First-principles data

1. Co₄WNb₅ (space group P4/mmm, No. 123), +1.5% uniaxial strain along [001], other dimensions held: PET-OMat-S (machine-learned potential) (remark: doubtful: it relaxed to a cell whose proportions differ from the given one's by over 8%) energy relative to the unstrained cell 2.211 meV/atom, uniaxial stress, positive in tension 3.118 GPa
2. GaHf₄Se₈ (space group F-43m, No. 216), on the lattice of Hf4GaS8: HSE12 calculated band gap 0.00 eV
3. Y₅Ge₂O₁₂ (space group C2/m, No. 12): r2SCAN meta-GGA energy of formation -3.21 eV per atom
4. Na6Si2O7 (space group P2/c), +1% biaxial strain in the (001) plane: DD-r2SCANH calculated band gap 7.44 eV
5. carbon ditelluride (space group Cmce, No. 64): DFT-LDA (remark: doubtful: it relaxed to a cell whose proportions differ from the given one's by over 8%) volume 27.7 Å³ per atom
6. MoBaH₆ (space group R-3m, No. 166): DFT (PBEsol) volume 10.5 Å³ per atom
7. Hf2VW3 (space group P4/mmm): PBEsol+DMFT calculated band gap 0.00 eV
8. CrNa₃H₆ (space group C2/m, No. 12), -0.5% biaxial strain in the (001) plane: DFT-LDA calculated band gap 1.43 eV
9. Sr3Ga3Ge2TaO14 (space group P321): MACE-MPA-0 (machine-learned potential) (remark: without LO-TO splitting) top optical phonon 760 cm⁻¹
10. La2NiO4 (space group I4/mmm): DFT-LDA largest spin moment on one atom 1.042 μB [lab value: La2NiO4 (phase not stated): ordered moment = 1.68 μB (for Ni, neutron diffraction)]
11. Tl₅AlAu₆Ba₂ (space group Pm, No. 6): HISS calculated band gap 0.00 eV
12. AlIrTiMg (space group F-43m, No. 216): N12 volume 14.8 Å³ per atom
13. Be₅Hg₃S₇Se (space group P3m1, No. 156), +2.4% biaxial strain in the (10-10) plane: r2SCAN meta-GGA volume 19.2 Å³ per atom
14. In₃Cd₂ZnNb (space group C2/m, No. 12): MACE-MPA-0 (machine-learned potential) energy of formation 0.04 eV per atom
15. SnCr₄ (space group I4/m, No. 87): HSE06 hybrid DFT energy of formation 1.02 eV per atom
16. LuIrAl (space group P-62m), -3.6% biaxial strain in the (0001) plane: r2SCAN meta-GGA (remark: doubtful) energy relative to the unstrained cell 10.55 meV/atom
17. In₂Co₃Pd₂ (space group C2/m, No. 12): MACE-MPA-0 (machine-learned potential) (remark: without LO-TO splitting) top optical phonon 213 cm⁻¹
18. ZrHfBa₂F₁₂ (space group C222, No. 21), +1% biaxial strain in the (100) plane: HSE06 hybrid DFT calculated band gap 8.78 eV
19. CaBeO₂ (space group I-42d, No. 122), +1.5% biaxial strain in the (001) plane, other dimensions held: DD-PBE0 calculated band gap 7.32 eV
20. trinickel silicide (space group Fm-3m, No. 225): r2SCAN meta-GGA density of states within about 0.2 eV of the Fermi level 0.639 states/eV per atom, mean Fermi velocity 4.730 10⁵ m/s
21. Sn₆AgBa (space group P4/mmm, No. 123): r2SCAN meta-GGA density of states within about 0.2 eV of the Fermi level 0.385 states/eV per atom
22. CaH₂Se₂ (space group P-3m1, No. 164): r2SCAN+rVV10 bulk modulus 18 GPa
23. body-centered cubic niobium, +0.8% biaxial strain in the (110) plane: r2SCAN meta-GGA density 8.532 g/cm³, mean distance to the nearest neighbour 2.846 Å, shortest distance from Nb to its first shell of neighbours 2.846 Å, longest distance from Nb to its first shell of neighbours 2.882 Å, strain normal to the (110) plane -1.096 % [lab value: unstrained Nb (bc cubic, Im-3m): density = 8.57 g/cm³ (293 K)]
24. HfLaSbO₆ (space group P312, No. 149), -1% biaxial strain in the (11-20) plane: MS1 onset of strong absorption (10 per μm) 4.787 eV, reflectance at 589 nm 11.41 %, refractive index at 589 nm 2.020, extinction coefficient at 589 nm 0.000, refractive index at 193 nm 2.433, extinction coefficient at 193 nm 0.439